DFT results

1. elemental silicon in Fd-3m, Se substituting for Si at the 90° Shockley partial, Burgers vector 1/6⟨112⟩, line along ⟨110⟩, glide plane (111), core structure: glide set, with the single-period reconstruction, one defect per 15.4 Å of line: r²SCAN shortest bond length of Se at the dislocation core in the 0 charge state 2.42 angstrom, q_Löwdin(Se) at the dislocation core, defect charge q = 0 0.03 e, distance from the dislocation core center to the most stable site, q = 0 1.5 angstrom, excess Voronoi cell volume in the defect-free core at its preferred segregation site (charge state 0) -1.2 %